Simulation summary

formula; theory; average static dielectric constant; average polar phonon energy [meV]; ⟨ħω_ph⟩ [meV]; observed
low quartz (silica); r²SCAN; 4.4; 105; 71; static permittivity 4.6 (quartz, 298 K, at 1 MHz)